[optB88-vdW//rev-vdW-DF2] surface reaction (CH3)3CNH2_ads → CH3C(CH2)(CH3)NH2_ads + H_ads on Ru(0001) with 2.9 × 10¹⁴ cm⁻² of preadsorbed PF3, cell cross-section 1.02 nm^2 (remark: the same calculation in rev-vdW-DF2 missed its lab check on clean surfaces' barriers; any barrier to entering the layer is left out): transition-state energy relative to the gas-phase reactant = -0.96 eV
[rev-vdW-DF2] Zr(CH3C(CH2)CH3)Cl3 adsorbed on Al-terminated D023-ZrAl3(110): net adsorbate charge (Bader partitioning of the electron density) = -2.16 e, ΔΦ (after minus before adsorption) at one adsorbate per 1.47 nm² = 0.03 eV, highest harmonic vibrational frequency of the adsorbate = 2996 cm^-1
[PBEsol on HSE06 geometries] monoclinic zirconium dioxide (P2_1/c), Ir_Zr, charge +1, spin 1, about C1 symmetry, nucleus: Ir with 6 O at 1.85 to 2.05 Å, part of the defect and with the most spin (remark: the ground state is unsure): spin-up minus spin-down electron count in the atom's Voronoi cell = 1.098 electrons
[optB86b-vdW] an antiparallel bilayer of GaSe-type AlSe on ZrS2 midway between AbC AccA and AbC BaaB stacking, sites lettered from the bottom, anions in capitals, strained to a common lattice (remark: not checked against measurements; sensitive to the choice of valence shells): energy relative to AbC AccA stacking = 19.30 meV per unit cell, interlayer separation measured between the facing planes of atoms = 3.213 Å
[rev-vdW-DF2] CH2CHCH2-precovered Ir(111) (3.1 CH2CHCH2 per nm²) with adsorbed Ir(CH2CHCH2)(CO)3, cell cross-section 1.61 nm^2 (remark: this method missed its lab check on clean surfaces; a bond is so stretched that an adsorbate may be little more than its pieces; a ligand is bound by another atom than usual): binding energy to the surface (negative if bound) = -3.06 eV
[HISS + transition-state theory with a kT/h prefactor] V_O defect in the vicinity of the interface between Al2O3 and the In-terminated (001) surface of InAs, 0.4 Å into the amorphous Al2O3 from interface 1, the upper cation-terminated (001) face of InAs against Al2O3, total charge +1, reaction: H in the O vacancy → the vacancy + H on a nearby anion (remark: one path at one site in one model; an end point may not be fully relaxed; not checked against measurements): order of magnitude, log10(k/s⁻¹), of the forward rate with zero-point vibrational energy correction at 125 °C = -9.6, order of magnitude, log10(k/s⁻¹), of the forward rate with zero-point vibrational energy correction at 400 °C = -0.2, log10 of the reverse-reaction rate per second with zero-point vibrational energy correction, 125 °C = 0.7, log10 of the reverse-reaction rate per second with zero-point vibrational energy correction, 400 °C = 5.9
[r2SCAN+rVV10] clean AlAs(110), reaction As(CH3)3(g) → As(CH3)2* + CH3* (dissociative adsorption; As(CH3)2 goes to the As atom and CH3 to the Al atom) at two bonded surface atoms (bare Al and bare As), 1.36 nm² cell (remark: not checked against measurements): reactant Ead (negative for exothermic adsorption) = -1.38 eV, ΔE_rxn (separated reactants → product) = -1.17 eV
[rev-vdW-DF2] Ni(iPr-amd)2* → Ni(CH3CH(CH2)NC(CH3)NCH(CH3)CH3)(iPr-amd)* + H* on the mixed Al/Ni-terminated NiAl(110) surface bearing 4.9 C2H5 per nm², 1.64 nm² cell, iPr-amd: N,N'-diisopropylacetamidinate (remark: this method missed its lab check on clean surfaces' barriers; the barrier may be too high, as the path starts above the reactants' lowest state): energy barrier for the surface reaction from the adsorbed initial state = 2.21 eV, transition-state energy relative to the gas-phase reactant = 1.28 eV
[PBEsol] cobalt disilicide (Fm-3m), random distribution of interstitial carbon, concentration of 5.8 per 100 lattice sites, initially placed at the site identified by a DFT search (remark: the interstitials may not be on their most stable site): change in energy per interstitial if begun instead on the site that a learned potential chose = 0.21 eV, ΔE per interstitial, if relaxed instead from a start near Co sites with those atoms pushed between the sites = 0.13 eV
[HSE06] silicon, nearest-neighbor Se_Si–O_i pair, charge +1, spin 1/2, about Cs symmetry, nucleus: Si with 4 Si at 2.35 to 2.37 Å, 5.82 Å from the atom with the most spin, mean of 2 alike (remark: probably depends on the cell's size): spin-up minus spin-down electron count in the atom's Voronoi cell = 0.007 electrons, spin-up minus spin-down s occupation in the atom's PAW sphere = 0.002 electrons, p-projected spin magnetization within the atom's PAW sphere = 0.002 electrons
[HSE06] one added water molecule (whole or as two hydroxyls) in amorphous In-Ga-Zn oxide (In:Ga:Zn = 2:1:2), mean over sites beside voids, Fermi level at the conduction band minimum, against water vapour (remark: a learned potential made the glass; not checked against measurements, and a related check on crystals missed; without dispersion): energy of formation, q = 0, as two hydroxyl groups = -0.75 eV
[PBEsol] amorphous InGaZnO4 surface with 6.9 OH groups per nm², band of the bend of OH bonded to Ga and In (the 2nd highest in wavenumber of 3 such; one mode per cell) at the reacting site before the step O-H* + O-SiH2(NEt2)* → (O)2SiH2* + HNEt2 (earlier: SiH2(NEt2)2 binds at O-H and loses NEt2 as HNEt2), supercell cross-section 1.2 nm² (remark: not checked against measurements; one small patch, and a learned potential made the glass; rough, from few k-points): IIR per cell (in-plane, x + y) = 83 km/mol